DFT results

Task: estimate the RPBE result for the cubic zirconium ditelluride (100) surface (space group Fd-3m, #227).
Answer: DFT-RPBE adsorption energy E_ads of H 0.22 eV

Task: estimate the r²SCAN result for the orthorhombic CuZrGe (101) surface (space group Pnma, #62).
Answer: surface energy γ 1.79 J m⁻²

Task: estimate the r²SCAN result for orthorhombic ZnSr (space group Pnma, #62).
Answer: enthalpy of formation -0.21 eV/atom

Q: What does DFT-LDA give for the hexagonal perovskite Ta4Ba5O15 (0001) surface?
A: The ionization potential (IP) is 5.21 eV.

Q: What does r²SCAN give for monoclinic Ta3ZrN6 (space group P2_1/m, #11)?
A: The bulk modulus B is 295 GPa.

Q: What does r2SCANh give for cubic Y27BN26 (space group Fm-3m, #225) (remark: the magnetic order is undecided)?
A: The net spin moment is 0.04 μB/atom.

Q: What does r2SCAN+rVV10 give for the orthorhombic Ti2ZrGe (131) surface (space group Cmcm, #63)?
A: The surface energy γ is 2.10 J m⁻².

Task: estimate the r2SCAN+rVV10 result for the cubic ordered In0.875Al0.125P (331) surface (space group F-43m, #216) (remark: may be polar).
Answer: surface energy γ 1.06 J m⁻²

Q: What does HSE give for triclinic Al2MgCa4Si3O14 (space group P1, #1)?
A: The calculated E_g^dir is 6.36 eV.

Q: What does r²SCAN give for orthorhombic Cu2Mg5Ba (space group Immm, #71)?
A: The D_calc is 3.38 g/cm^3, the energy above the convex hull of competing phases is 50 meV atom⁻¹, the E_coh per atom is 2.35 eV/atom and the electronic density of states at the Fermi level N(E_F) is 0.68 per eV per atom.

Task: estimate the r²SCAN result for Li8Ta7VO24 (space group P1).
Answer: V/N 10.1 A^3/atom

Q: What does r2SCAN+U+rVV10 give for trigonal nickel silicate hydroxide (space group P31m, #157) (remark: the magnetic order is undecided)?
A: The largest site-resolved magnetic moment is 1.71 μB, the magnetisation μ_0M is 0.40 T and the E(lowest non-FM order) − E(FM) is 0.0 meV per magnetic atom.

Task: estimate the HSE result for monoclinic AsSe2 (space group C2, #5).
Answer: calculated E_g^dir 2.18 eV and calculated E_gap with SO coupling 1.93 eV

Q: What does r²SCAN give for inverse Heusler CoMn2Si?
A: The modulus of rigidity (G) is 117 GPa and the Young's modulus E is 284 GPa.

Q: What does r²SCAN give for the orthorhombic Rh3BaSi2 (101) surface (space group Imma, #74)?
A: The surface energy γ is 1.28 J m⁻².

Task: estimate the HSE result for alpha-AgSbS2 (space group C2/c).
Answer: calculated E_g^dir 2.14 eV
Experiment gives AgSbS2 (C2/c) a band gap of 1.7 eV (miargyrite).